DFT results

When BaMgO2(010) surface [Pnma, #62] (t_film = 5.2 Å) is calculated with DFT (PBEsol), the electron affinity χ is 1.79 eV. When W replacing Nb in NbSc2Si2 [P4/mbm, #127] (substituted fraction x = 1/6) is calculated with MS-B86bl, the average DOS within approximately ±0.4 eV of the Fermi level is 0.747 states/eV per atom. When CsO8S2V [P-3, #147] is calculated with DFT (PBEsol), the largest local spin magnetic moment μ_spin is 1.619 Bohr magnetons. We ran r2SCAN+rVV10 on a nanosheet of HfSe8SnTa2 [P2/m, #10] (1-layer) and found that its cleavage energy E_cl is 0.31 J m-2. We ran r2SCAN meta-GGA on a neutral vacancy on the Hg sublattice in Hg2SSe [I-42d, #122] (32-atom host supercell, chemical potentials taken from the elemental phases) and found that its energy of formation is 2.29 eV. We ran r2SCAN meta-GGA on AuGaZn4(110) surface [P4/mmm, #123] (t_film = 4.8 Å) and found that its E_surf is 0.54 J m-2. We ran rev-vdW-DF2 on Ga2SeTe [P3m1, #156] and found that its V/N is 27.8 Å³ per atom. We ran DFT (PBEsol) on Cl replacing Se (next to 1 In and 3 Zn) in AlInSe6Zn3 [R3, #146] (substituted fraction x = 1/18) (remark: doubtful) and found that its net spin magnetisation per cell is 0.250 Bohr magnetons and its largest local spin magnetic moment μ_spin is 0.063 Bohr magnetons. When Al2AuCu3(001) surface [I41/amd, #141] (t_film = 5.7 Å) is calculated with r2SCAN meta-GGA, the mean nearest-neighbour (NN) spacing is 2.643 Å, the extent of the slab's atomic coordinates along the surface normal is 3.876 Å and the shortest interatomic distance is 2.643 Å. We ran DFT (PBEsol) on Mg7PbS4Se2Te2 [I4mm, #107] and found that its V/N is 21.4 Å³ per atom. We ran optB86b-vdW on a neutral Ga vacancy in GaAl5 [P-3m1] (24-atom cell, Ga-rich) (remark: doubtful: it includes the strain energy of another functional's geometry) and found that its energy of formation is 0.09 eV. When perovskite cadmium metastannate(100) surface (t_film = 11.2 Å) is calculated with HSE06 hybrid DFT, the E_surf is 1.17 J m-2. We ran r2SCAN+rVV10 on CaF6Mn [C2/m, #12] (remark: doubtful: it includes the strain energy of another functional's geometry) and found that its formation energy per atom is -3.31 eV/atom. When a neutral vacancy on the Ti sublattice (8-fold site) in Co3Ti5 [P63/mcm, #193] (32-atom supercell, Co-rich conditions) is calculated with HSE06 hybrid DFT (remark: doubtful: it includes the strain energy of another functional's geometry), the energy of formation is 1.34 eV. When Rh replacing Ag in 3R-silver indium oxide (substituted fraction x = 1/7) is calculated with PBEsol+SOC, the net spin magnetisation per cell is 1.988 Bohr magnetons, the largest local spin magnetic moment μ_spin is 1.388 Bohr magnetons and the magnitude of the largest atomic orbital magnetic moment is 0.295 Bohr magnetons. We ran HSEsol on the (110) surface of MgSnBi2 [I-42d] (9.5 Å film) and found that its theoretical bandgap energy is 0.62 eV.